DFT results

Crystal	Space group	Case	Functional	Remark	Result	experimental value
RaCd2Sb2 (radium cadmium antimonide)	P-3m1, no. 164	at 4 GPa	r2SCAN meta-GGA	-	lowest optical phonon frequency at Γ (imaginary shown as negative) 43.33 cm-1	-
CoCu3Al2 intermetallic	Cmmm, no. 65	-	r2SCAN meta-GGA	-	density of electronic states g(E) within roughly 0.2 eV on either side of the Fermi level 0.588 states/eV per atom	-
In2ZrF6 (indium zirconium fluoride)	C2/m, no. 12	-1% uniaxial strain along [100]	r2SCAN+SOC	-	calculated band gap 2.9 eV	-
GaGe (gallium germanide)	Cm, no. 8	-	r2SCAN meta-GGA	-	density of electronic states g(E) within roughly 0.2 eV on either side of the Fermi level 0.221 states/eV per atom; mean carrier speed at the Fermi energy 10.18 10⁵ m/s	-
Au3PSe4	Pmn21	-	r2SCAN meta-GGA	without LO-TO splitting	maximum zone-center phonon frequency (no LO-TO splitting) 390 cm-1	-
YNiZn4 intermetallic	R3m, no. 160	-	WC	-	heat of formation -0.3 eV per atom	-
TaPd2	Cmcm	+1.6% biaxial strain in the (001) plane, other dimensions held	HSE06 hybrid DFT	doubtful	calculated band gap 0.0 eV	-
W3Se4Te2	P-3m1, no. 164	-	DFT-LDA	-	heat of formation -0.2 eV per atom	-
LaYIn2Sc4Te4	I4mm, no. 107	-	vdW-DF2	-	heat of formation -0.6 eV per atom	-
InAl2Sb3 (indium aluminum antimonide)	I-4m2, no. 119	-	PET-OMAD-S (machine-learned potential)	-	volume 31 Å3/atom	-
Sn2Si2CGe3	Amm2, no. 38	at 2 GPa	MS-PBEl	-	density of electronic states g(E) within roughly 0.2 eV on either side of the Fermi level 0.121 states/eV per atom	-
RbCaH2F	P4/mmm	-	DSH	-	calculated band gap 6.2 eV	-
NbInGa intermetallic	Cmcm, no. 63	-	DFT (PBEsol)	without LO-TO splitting	maximum zone-center phonon frequency (no LO-TO splitting) 231 cm-1	-
anatase titanium dioxide	I4_1/amd, no. 141	-	HSE06 hybrid DFT	-	calculated minimum vertical band gap 3.971 eV	smallest direct gap 3.5 eV (anatase)
BeMg3TeS3	Cm, no. 8	-	WC	doubtful: it includes the strain energy of another functional's geometry	heat of formation -1.1 eV per atom	-
InGa3Al2P6 (indium gallium aluminum phosphide)	Pmm2, no. 25	-	DFT (PBEsol)	without LO-TO splitting	maximum zone-center phonon frequency (no LO-TO splitting) 444 cm-1	-